Calculated properties

Calculations on K4Ti3O6F4 (Fmm2) with r2SCAN+rVV10 yield a bulk modulus K of 78 GPa.
With r2SCAN with independent particles and HSE06's gap, at 589 nm, we obtain for SnWO3F2 (P1) a birefringence at 589 nm (if below the direct band gap) of 0.162 and a refractive index at 589 nm (for photon energies below the direct gap) of 2.10.
With r2SCAN+rVV10, we obtain for K4Po2Te (R-3m) a mean atomic volume of 44.7 Å³/atom.
Calculations on K2ZnSnAs2 (P3m1) with DFT-r2SCAN (remark: with a line 91% as strong at 251 cm⁻¹) yield a strongest Raman mode frequency of 181 cm^-1.
Calculations on Tl2HfF6 (P-3m1) with DFT-r2SCAN yield a static dielectric constant ε0 of 25.7.
With r2SCAN+rVV10, we obtain for AgNbS2 (R-3m) a mean atomic volume of 18.2 Å³/atom.
Calculations on NbO2F (Cc) with DFT-r2SCAN yield a mean atomic volume of 14.8 Å³/atom.
With DFT-PBEsol, we obtain for MgRu2P2 (I4/mmm) an intrinsic resistivity at 300 K of 25.3 uOhm cm.
With DFT-HSE06, we obtain for KLaO2 (R-3m) a calculated minimum direct energy gap of 5.24 eV, a calculated density of 4.69 g cm⁻³ and an E_compound − E_competing phases of -101 meV per atom. In experiments on KLaO2 (R-3m), the density is 4.72 g/cm³ (α-NaFeO2 type, X-ray density).
Calculations on TlNi2Se3 (R-3m) with DFT-HSE06 yield a calculated minimum direct energy gap of 0.83 eV.
With DFT-PBEsol, we obtain for Nb2GaSb3 (P-4m2) an electrical resistivity of a square nanowire 8 nm wide at 300 K of 99.3 uOhm cm.
Calculations on NaTaS2 (P63/mmc) with r2SCAN, of the electrons alone yield a RI of 3.181.